Simulation summary

PbNa (P4/mmm), (110) face, 9.5 Å thick film by PBEsol => density of states within about 0.2 eV of the Fermi energy 0.614 states/eV per atom
NbTaC (P3m1), (112̄0) face, 6.2 Å thick film by PBEsol => density of states within about 0.2 eV of the Fermi energy 0.936 states/eV per atom
Ga3Al3AsSb5 (P1), neutral As-on-Ga antisite (next to 1 As and 3 Sb), 24-atom cell, from the pure elements by PBE+D3(BJ) (remark: doubtful: it includes the strain energy of another functional's geometry) => ΔEf 1.47 eV
tetragonal iron telluride (P4/nmm) by LDA => density of states within about 0.2 eV of the Fermi energy 0.892 states/eV per atom, mean Fermi speed 2.579 10⁵ m/s, electron spin polarization in an energy window around EF -4.91 %, largest on-site spin moment 1.869 μ_B; vs measured: ordered moment = 2.3 μB (for Fe, approximate)
SnBi2Te4, sheet by PBE => theoretical widest gap in the density of states around EF 0.766 eV, theoretical ε(lowest unoccupied) − ε(highest occupied) 0.766 eV
In5N2P3 (Imm2), (100) surface, 3.9 Å film by PBE (remark: doubtful: it includes the strain energy of another functional's geometry) => surface energy 0.52 J/m^2
wurtzite AlAs (P63mc), (11-20) surface, 12.1 Å film by PBE => avg. NN distance rNN 2.455 Å, height difference between the highest and lowest nuclei in the film 10.53 Å, smallest interatomic separation 2.421 Å
ordered In₀.₈Ga₀.₂As (Imm2), (100) face, 6.5 Å thick film by PBE => surface energy 0.49 J/m^2
CoFe₃B₂ (Fmm2), (110) face, 3.5 Å thick film by r2SCAN (remark: doubtful: it includes the strain energy of another functional's geometry) => surface energy 2.61 J/m^2
Ti₂CaSrO₆ (I4̄2m), neutral O vacancy defect (Vac_{O}) (site 2 of 2), 40-atom supercell by TPSS (remark: doubtful: the moment doesn't fit the electron count, so bands are partly filled on this k-mesh) => net spin magnetisation per cell 0.582 μ_B, largest on-site spin moment 0.088 μ_B
Ti2Rh (I4/mcm), Ag substituting for Rh, 12.5% Ag by PBEsol => density of states within about 0.4 eV of the Fermi energy 1.519 states/eV per atom
InTe, sheet by PBE => EA 4.09 eV
SnTi₄GeO₁₂ (C222) by rigid-ion Morse (force field) => max. Γ phonon freq. (computed cell) 993.6 cm⁻¹
Zr₂N₂ClBr (R3m), sheet, layer count 2 by HSE06 (remark: doubtful) => valence band maximum below the vacuum level 6.70 eV
In3Ga3S3Te2Se, sheet by LDA (remark: doubtful) => EA 3.76 eV
zirconium ditelluride (ZrTe₂) (P3̄m1), neutral Zr vacancy defect (Vac_{Zr}), supercell size: 27 atoms, chemical potential limit: Zr-rich by PET-OMAD-S (machine-learned potential) (remark: doubtful: it includes the strain energy of another functional's geometry) => ΔEf 4.17 eV